* triclinic Sr2Pb4O4BrCl3 (P1, No. 1), -2% equibiaxial strain in (001): rev-vdW-DF2 hole effective mass (harmonic mean over directions) 2.542 mₑ, energy difference ΔE with respect to the unstrained lattice 3.557 meV/atom, ⟨σ∥⟩ (tension positive) -1.054 GPa
* monoclinic Cs2PbZn2S4 (C2/m, No. 12), +0.8% equibiaxial strain in (001): DFT-PBEsol hole effective mass (harmonic mean over directions) 1.142 mₑ, median optical transition energy E_med 5.015 eV, energy difference ΔE with respect to the unstrained lattice 0.576 meV/atom, ⟨σ∥⟩ (tension positive) 0.507 GPa
* triclinic C12H4I4Te2S4 (P-1, No. 2): r2SCAN+D3(BJ) (remark: doubtful) hole effective mass (harmonic mean over directions) 0.758 mₑ
* rhombohedral KBe2BO3F2 (R32, No. 155): DFT-PBEsol (remark: doubtful) hole effective mass (harmonic mean over directions) 2.560 mₑ
* ZnSiO3 (R32), -1.5% biaxial strain in the (0001) plane: PBEsol+D3 (remark: doubtful) hole effective mass (harmonic mean over directions) 1.266 mₑ
* orthorhombic HfSiO4 (Cmmm, No. 65), -1.2% equibiaxial strain in (010): DFT-r2SCAN hole effective mass (harmonic mean over directions) 1.669 mₑ, energy difference ΔE with respect to the unstrained lattice 8.029 meV/atom, ⟨σ∥⟩ (tension positive) -10.49 GPa
* trigonal Al3Se2S (P3m1, No. 156): SG4 hole effective mass (harmonic mean over directions) 0.523 mₑ
* wolframite InTaO4 (P2/c), -2% biaxial strain in the (010) plane: DFT-PBEsol (remark: doubtful) hole effective mass (harmonic mean over directions) 2.060 mₑ
* monoclinic KBrCl6 (C2/m, No. 12): DFT-r2SCAN (remark: doubtful) hole effective mass (harmonic mean over directions) 1.121 mₑ
* trigonal W2Mo2SSe7 (P3m1, No. 156), +1.5% equibiaxial strain in (0001): GFN1-xTB (tight binding) (remark: doubtful: it relaxed to a cell whose proportions differ from the given one's by over 8%) hole effective mass (harmonic mean over directions) 0.804 mₑ, energy difference ΔE with respect to the unstrained lattice 4.685 meV/atom, ⟨σ∥⟩ (tension positive) 2.572 GPa
* C8H8N2O2 (C2/c), at 4.5 GPa: PBEsol+D3(BJ) (remark: doubtful) hole effective mass (harmonic mean over directions) 2.233 mₑ
* cubic Ne (Fm-3m, No. 225): r2SCAN+D3(BJ) (remark: doubtful: two programs disagree under rVV10) hole effective mass (harmonic mean over directions) 5.445 mₑ